First-principles data

lattice diffusion of S in Cu
functional: RPBE+D4
remark: the same calculation in r2SCAN missed its lab check
sum of migration energy and any defect formation energy: 2.07 eV

Mg diffusion along the Σ11 symmetric tilt grain boundary of fcc Ir with boundary plane (113) and tilt axis [1-10]
functional: PBEsol
remark: the same calculation in r2SCAN missed its lab check
activation energy for diffusion along [1-10] (including any defect formation energy): 3.00 eV
activation energy for diffusion along [33-2] (including any defect formation energy): 4.05 eV
minimum activation energy over directions, referenced to bulk diffusion: -1.59 eV
activation energy of the triple product sδD_gb minus that of bulk diffusion (easiest direction): -1.83 eV

grain-boundary diffusion of Mg along the (11-22)[1-100] symmetric tilt boundary of hcp Ru
functional: r2SCAN
remark: this method missed its lab check
activation energy for diffusion along [1-100] (including any defect formation energy): 4.17 eV
activation energy for diffusion along [11-2-3] (including any defect formation energy): 3.64 eV
minimum activation energy over directions, referenced to bulk diffusion: -1.26 eV
activation energy of the triple product sδD_gb minus that of bulk diffusion (easiest direction): -1.73 eV

Br diffusion in bulk Rh
functional: PBEsol
remark: the same calculation in r2SCAN missed its lab check
sum of migration energy and any defect formation energy: 3.32 eV

Si diffusion along the Σ3 (111)[1-10] symmetric tilt grain boundary in bcc W
functional: RPBE
remark: the same calculation in r2SCAN missed its lab check
activation energy for diffusion along [1-10] (including any defect formation energy): 2.20 eV
activation energy for diffusion along [11-2] (including any defect formation energy): 2.20 eV
minimum activation energy over directions, referenced to bulk diffusion: -2.48 eV
activation energy of the triple product sδD_gb minus that of bulk diffusion (easiest direction): -3.92 eV

Si diffusion along the Σ11 (332)[1-10] symmetric tilt grain boundary in bcc Mo
functional: PBEsol
remark: the same calculation in r2SCAN missed its lab check
activation energy for diffusion along [1-10] (including any defect formation energy): 3.04 eV
activation energy for diffusion along [11-3] (including any defect formation energy): 2.55 eV
minimum activation energy over directions, referenced to bulk diffusion: -1.52 eV
activation energy of the triple product sδD_gb minus that of bulk diffusion (easiest direction): -2.03 eV

Co diffusion along the coincidence interface of Cu(111) with C-terminated 3C-SiC(-1-1-1), 13:9 heterointerface supercell, azimuthal angle 13.9°, misfit strain of -1.4% and -1.4% accommodated in SiC
functional: r2SCAN
remark: this method missed its lab check; an idealized interface
activation energy for diffusion along [-101] (including any defect formation energy): 1.34 eV
activation energy for diffusion along [1-21] (including any defect formation energy): 1.34 eV
minimum activation energy over directions, referenced to bulk diffusion: -0.64 eV
activation energy of the triple product sδD_gb minus that of bulk diffusion (easiest direction): -0.86 eV

lattice diffusion of Sc in Al
functional: PBEsol
remark: the same calculation in r2SCAN missed its lab check
sum of migration energy and any defect formation energy: 1.63 eV